Calculated properties

According to r²SCAN with HSE06's shift, amorphous Zr–Al–Ba–O (24.3 at.% Zr, 6.2 at.% Al, 5.8 at.% Ba and 63.7 at.% O) (remark: a learned potential made the glass) has a computed Eg (Tauc) of 5.30 eV and a n at 633 nm of 2.020.
At the r²SCAN with HSE06's shift level, amorphous Sb19As12Te38Se31 (remark: a learned potential made the glass; this method failed a lab check: Tauc gap, between like materials) shows a computed Eg (Tauc) of 0.885 eV.
At the r²SCAN with HSE06's shift level, amorphous Si–Mg–Ba–O–N (31.1 at.% Si, 10.5 at.% Mg, 2.2 at.% Ba, 19.1 at.% O and 37.1 at.% N) (remark: a learned potential made the glass) shows a computed Eg (Tauc) of 4.69 eV and a n at 633 nm of 1.875.
According to r²SCAN with HSE06's shift, amorphous Ti61La39 oxide (remark: a learned potential made the glass) has a computed Eg (Tauc) of 4.30 eV and a n at 633 nm of 2.223.
According to r²SCAN with HSE06's shift, amorphous GeTeS (atomic ratio Ge:Te:S = 19:10:71) (remark: a learned potential made the glass; this method failed a lab check: Tauc gap, between like materials) has a computed Eg (Tauc) of 1.98 eV.
According to r²SCAN with HSE06's shift, amorphous Zr–Al–La–O (28.5 at.% Zr, 3.8 at.% Al, 2.1 at.% La and 65.7 at.% O) (remark: a learned potential made the glass) has a computed Eg (Tauc) of 5.19 eV and a n at 633 nm of 2.148.
According to r²SCAN with HSE06's shift, amorphous Zr86Hf14 oxide (remark: a learned potential made the glass) has a computed Eg (Tauc) of 5.09 eV and a n at 633 nm of 2.185.
According to r²SCAN with HSE06's shift, amorphous La49Ti32Nb19 oxide (remark: a learned potential made the glass) has a computed Eg (Tauc) of 4.60 eV and a n at 633 nm of 2.145.
At the r²SCAN with HSE06's shift level, amorphous SnGeTeSe (atomic ratio Sn:Ge:Te:Se = 6:21:38:35) (remark: a learned potential made the glass; this method failed a lab check: Tauc gap, between like materials) shows a computed Eg (Tauc) of 0.823 eV.
At the r²SCAN with HSE06's shift level, amorphous Hf55Sr45 oxide (remark: a learned potential made the glass) shows a computed Eg (Tauc) of 5.37 eV and a n at 633 nm of 1.920.
According to r²SCAN with HSE06's shift, amorphous Al–Hf–O–N (21.8 at.% Al, 16.4 at.% Hf, 54.4 at.% O and 7.4 at.% N) (remark: a learned potential made the glass) has a computed Eg (Tauc) of 4.72 eV and a n at 633 nm of 1.950.
According to r²SCAN with HSE06's shift, amorphous Hf65Al24Ta11 oxide (remark: a learned potential made the glass) has a computed Eg (Tauc) of 5.31 eV and a n at 633 nm of 2.012.